With DFT-PBEsol, we obtain for ZrO2 + 3.12 at.% Ba (cation basis), orthorhombic Pbca, antipolar, with 1.56% of O sites empty to balance the dopant charge (coherent with the (001) plane of the polar phase at -1% biaxial strain, in its own most stable orientation, one SQS supercell (Zr31BaO63)) (remark: not checked against measurements) a pseudocubic lattice parameter, shortest axis of 5.002 Å, an intermediate axis length of the pseudocubic unit cell of 5.128 Å and a length of the longest pseudocubic cell edge of 5.223 Å. With r²SCAN+rVV10, we obtain for tetragonal (P42/nmc) HfO2 with Al on 6.25% of the cation sites and Nb on 6.25% of the cation sites (stress-free, one quasi-random Hf28Al2Nb2O64 cell) (remark: not checked against measurements; the tetragonal cell is distorted, and is tetragonal only on average) a pseudocubic lattice parameter, shortest axis of 5.025 Å, an intermediate axis length of the pseudocubic unit cell of 5.057 Å and a length of the longest pseudocubic cell edge of 5.219 Å. Calculations on lanthanum and phosphorus co-doped tetragonal-phase Hf0.5Zr0.5O2 (P42/nmc), at 6.25% and 6.25% of cation sites, respectively (fully relaxed, single Hf14Zr14La2P2O64 SQS) with r²SCAN+rVV10 (remark: not checked against measurements; the tetragonal cell is distorted, and is tetragonal only on average) yield a pseudocubic lattice parameter, shortest axis of 5.102 Å, an intermediate axis length of the pseudocubic unit cell of 5.126 Å and a length of the longest pseudocubic cell edge of 5.212 Å. Calculations on t-phase (P42/nmc) ZrO2 containing 12.5 at.% La on a cation basis and compensating V_O on 3.12% of the O sites, with La successively filling adjacent cation planes parallel to (001) of the polar phase (no applied stress or strain, modeled with a Zr28La4O62 cell) with r²SCAN+rVV10 (remark: not checked against measurements; the tetragonal cell is distorted, and is tetragonal only on average) yield a pseudocubic lattice parameter, shortest axis of 5.153 Å, an intermediate axis length of the pseudocubic unit cell of 5.200 Å and a length of the longest pseudocubic cell edge of 5.207 Å. Calculations on t-Hf0.5Zr0.5O2:Cr (P42/nmc) with 12.5% Cr on the cation sublattice and 3.12% charge-compensating V_O on the O sublattice (fully relaxed, single Hf14Zr14Cr4O62 SQS) with hybrid DFT (HSE06) (remark: not checked against measurements; the tetragonal cell is distorted, and is tetragonal only on average) yield a pseudocubic lattice parameter, shortest axis of 5.046 Å, an intermediate axis length of the pseudocubic unit cell of 5.067 Å and a length of the longest pseudocubic cell edge of 5.141 Å. Calculations on antipolar orthorhombic (Pbca) HfO2 (clamped to the polar phase's (111) plane at -3% biaxial strain, in its own lowest orientation) with DFT (r2SCAN) (remark: not checked against measurements) yield a pseudocubic lattice parameter, shortest axis of 4.956 Å, an intermediate axis length of the pseudocubic unit cell of 5.010 Å and a length of the longest pseudocubic cell edge of 5.173 Å. With DFT (LDA), we obtain for non-polar orthorhombic (Pbcn) HfO2 with Y on 3.12% of the cation sites and F on 1.56% of the anion sites (stress-free, one quasi-random Hf31YO63F cell) (remark: not checked against measurements) a pseudocubic lattice parameter, shortest axis of 4.899 Å, an intermediate axis length of the pseudocubic unit cell of 5.154 Å and a length of the longest pseudocubic cell edge of 5.638 Å. With DFT (LDA), we obtain for t-HfO2:Ba (P42/nmc) with 3.12% Ba on the cation sublattice and 1.56% charge-compensating V_O on the O sublattice (coherent with the (001) plane of the polar phase at -2% biaxial strain, in its own most stable orientation, one SQS supercell (Hf31BaO63)) (remark: not checked against measurements; the tetragonal cell is distorted, and is tetragonal only on average) a pseudocubic lattice parameter, shortest axis of 4.879 Å, an intermediate axis length of the pseudocubic unit cell of 5.098 Å and a length of the longest pseudocubic cell edge of 5.118 Å. Calculations on monoclinic (P21/c) Hf0.5Zr0.5O2 with In on 12.5% of the cation sites and compensating vacancies on 3.12% of the O sites (stress-free, one quasi-random Hf14Zr14In4O62 cell) with hybrid DFT (HSE06) (remark: not checked against measurements) yield a pseudocubic lattice parameter, shortest axis of 5.166 Å, an intermediate axis length of the pseudocubic unit cell of 5.179 Å and a length of the longest pseudocubic cell edge of 5.326 Å. Calculations on O-deficient, Sc-doped monoclinic HfO2 (P21/c), 12.5% of cation sites holding Sc and 3.12% of O sites empty for charge neutrality (coherent with the (001) plane of the polar phase at +2% biaxial strain, in its own most stable orientation, one SQS supercell (Hf28Sc4O62)) with DFT (r2SCAN) (remark: not checked against measurements) yield a pseudocubic lattice parameter, shortest axis of 5.136 Å, an intermediate axis length of the pseudocubic unit cell of 5.141 Å and a length of the longest pseudocubic cell edge of 5.325 Å. Calculations on lanthanum and tantalum co-doped tetragonal-phase Hf0.5Zr0.5O2 (P42/nmc), at 6.25% and 6.25% of cation sites, respectively (coherent with the (001) plane of the polar phase at -2% biaxial strain, in its own most stable orientation, one SQS supercell (Hf14Zr14La2Ta2O64)) with DFT-PBEsol (remark: not checked against measurements) yield a pseudocubic lattice parameter, shortest axis of 4.970 Å, an intermediate axis length of the pseudocubic unit cell of 5.158 Å and a length of the longest pseudocubic cell edge of 5.212 Å. Calculations on tetragonal (P42/nmc) ZrO2 with Al on 6.25% of the cation sites and compensating vacancies on 1.56% of the O sites (clamped to the polar phase's (001) plane at 0% biaxial strain, in its own lowest orientation, one quasi-random Zr30Al2O63 cell) with DFT (LDA) (remark: not checked against measurements) yield a pseudocubic lattice parameter, shortest axis of 5.000 Å, an intermediate axis length of the pseudocubic unit cell of 5.010 Å and a length of the longest pseudocubic cell edge of 5.190 Å.